CdTmCsTe<sub>3</sub> (space group Cmcm, No. 63) by r2SCAN+rVV10 shifted to the HSE06 gap (remark: 4f levels left out) => calculated blueshift of the absorption onset from the bandgap 0.17 eV, threshold energy for direct absorption of 10 per micrometer 3.06 eV, direct optical absorption coefficient α at λ = 589 nm 0.00 per μm, ideal solar cell efficiency for a 0.5 μm thick absorber with direct absorption only 12.7 %
PdNi<sub>2</sub>CoSc<sub>4</sub> (space group R-3m, No. 166) by r²SCAN => d<sub>NN</sub>(Sc–Ni) 2.69 angstrom, d<sub>NN</sub>(Sc–Co) 2.70 angstrom, d<sub>NN</sub>(Sc–Pd) 2.79 angstrom